Computed values

[DFT (PBEsol)] α-cristobalite SiO2(101) with 4.9 single silanols per nm², band of the Si-O stretch of OH bonded to Si (mixed with the bend of OH bonded to Si; motion of the slab's own bonds; the lower in wavenumber of 2 such; one mode per cell) at the reacting site before the step Zr-O-H* + HfCl4 → Zr-O-HfCl3* + HCl (earlier: ZrCl4 binds at O-H and loses Cl as HCl, then H2O replaces the grafted group's Cl with OH, releasing HCl (three times)), 1.6 nm² cell: mean length of the stretching bonds = 1.638 Å
[rev-vdW-DF2] Si(001)-2×1 with adsorbed H on all spectator sites, band of the Si-C stretch of CH3 bonded to Si (one mode per cell) at the reacting site after the step SiH3CH3(g) → SiH3* + CH3* (at the two atoms of one dimer (bare Si and bare Si)), lateral cell size 2.4 nm² (remark: the product may have lower forms): mean length of the stretching bonds = 1.909 Å